First-principles data

transition-state theory on optB88-vdW//r2SCAN+rVV10 run on bare (0001) face of ruthenium, HfI4 adsorbed on a full inhibitor layer of butanal (bound by butanal → C4H7O* + ½ H2; 3.8 per nm²), less one molecule per cell,, 1.57 nm² supercell, gas pressure 10 Pa (remark: not checked against measurements; with estimated vibrations) finished: log10 of the equilibrium fractional coverage by the intact molecule, ignoring reactions (250 °C) = 0.0
r2SCAN+rVV10 run on freestanding rutile-type GeO2 (P42/mnm) nanosheet with (101) faces and a thickness of 6 cation layers, 2×1 slab model with a 46 Å² cross section, 2 HCl added to each of its two faces (remark: not checked against measurements) finished: mean bond length in cation layer 1 (counted from the surface, mean of both faces) = 1.913 Å, mean bond length in cation layer 2 (counted from the surface, mean of both faces) = 1.890 Å, mean bond length in cation layer 3 (counted from the surface, mean of both faces) = 1.888 Å
r2SCAN+rVV10//rev-vdW-DF2 run on cyclo[CH2CH2CHCHCH]* → CpH* + H* on Si-terminated Mo3Si(110) (remark: the same calculation in rev-vdW-DF2 missed its lab check) finished: activation barrier from the adsorbed reactant = 0.81 eV
TASK run on •Ga≡N3 defect near the interface of SiO2 on polar-face GaN, SiO2/GaN interface 1, gallium-polar (0001) orientation of the GaN, 0.7 Å into the GaN (remark: one site in one model; the same calculation in HSE06 failed its lab check on Si and SiC) finished: effective correlation energy U (charge 0) = 1.09 eV
ωB97X-D3(BJ) run on gaseous SnHMe3, name: hydridotrimethyltin finished: zero-point energy = 3.142 eV
PBEsol + defect scattering theory run on Nb [Im-3m], Ru on Nb's site finished: residual resistivity in the dilute limit = 1.45 μΩ cm per at.%
r2SCAN+rVV10 run on perovskite (CaTiO3)_8 containing 4 Ca-site La and 4 Ti-site Al, one special quasirandom structure, stress-free, space group P1, pseudo-cubic axes ordered a ≤ b ≤ c (remark: not checked against measurements; the perovskite cell's tilts and polarity may come from its cation order) finished: mean bond angle at the anions that join octahedra = 162.7 degrees, largest deviation of a cell angle from 90° = 0.2 degrees
DFT-HSE06 run on monoclinic HfO2, Hf vacancy, overall spin moment 1 μB when the defect charge is +1, 0 μB when it is 0 (remark: the same atoms are lower as another defect; such energies were too low in their lab check) finished: vertical emission energy if radiative (electron capture at charge +1) = 3.44 eV
RPBE ΔSCF on r2SCAN+rVV10 geometries run on bare TaC(100), surface Ta atom (bonded to 5 C; 0.2 Å below the surface's top heavy atom; one of 13 alike) (remark: its lab check passed, but had no case like this; its calibration, in a metal, may not carry over) finished: core-level Ta 4f7/2 binding energy (from the Fermi level, calibrated to one measured line) = 23.36 eV
r2SCAN+rVV10 run on H2S adsorbate on a clean AlN(10-10) substrate, coverage 1.08 per nm², reacted: split into SH (on Al) and H (on N), 1 S-H bond opened (remark: not checked against measurements) finished: reactive adsorption energy from the gas (negative if exothermic) = -2.91 eV
collision-limit rate theory on ωB97M-V//ωB97X-D3(BJ) run on gas-phase protolysis Pt(acac)2 + CH3OH → Pt(CH3O)(acac) + Hacac, Hacac: acetylacetone (enol), acac: acetylacetonate (remark: this method missed its lab check on rates; no saddle was found, and the real rate may be far lower) finished: log10 of an upper bound on the rate constant in cm³ molecule⁻¹ s⁻¹ (100 °C, high-pressure limit) = -34.5, log10 of an upper bound on the rate constant in cm³ molecule⁻¹ s⁻¹ (200 °C, high-pressure limit) = -28.5, log10 of an upper bound on the rate constant in cm³ molecule⁻¹ s⁻¹ (300 °C, high-pressure limit) = -24.6, log10 of an upper bound on the rate constant in cm³ molecule⁻¹ s⁻¹ (400 °C, high-pressure limit) = -21.9
DFT-r2SCAN run on N-covered bcc Mo(100) (8.2 N/nm², random deposition followed by annealing), arithmetic mean, n = 2 samples, simulation cell 159 Å² in area (remark: the bare face reconstructs in this cell) finished: mean Mo-N bond length between added atoms and the substrate = 2.16 Å
HSE06-D3(BJ)//r2SCAN+rVV10 run on CoCl2 (10-14) surface, reaction CoBr* + Cl* + HBr(g) → CoBr2* + HCl(g) at a top Co atom (originally bonded to 5 Cl), periodic surface cell, 1.49 nm² in area (remark: not checked against measurements) finished: reaction energy of the ligand's uptake = -0.17 eV
r2SCAN-D4//PBE0-D3(BJ) run on gas-phase reaction FeCp2 + HF → FeCpF + CpH (remark: not checked against measurements; the program warned about an electronic state; the products need a change of spin; the barrier from the reactants' complex may be much higher) finished: activation enthalpy at 298 K (one step, from separated reactants) = 149.0 kJ/mol
RPBE on rescaled r2SCAN geometries run on NiSi [Pnma], free-standing (100) nanofilm (thickness 0.77 nm), 12-atomic-layer slab, Si-terminated on both sides, unrelaxed spacing of 0.87 Å to the subsurface Ni layer (remark: this method missed its lab check on elements' work functions) finished: work function = 4.72 eV
CCSD(T)//PBE0-D3(BJ) run on gas-phase reaction HfCl3(OMe) → HfCl2(OMe) + Cl (remark: not checked against measurements) finished: bond dissociation enthalpy at 298 K = 508.0 kJ/mol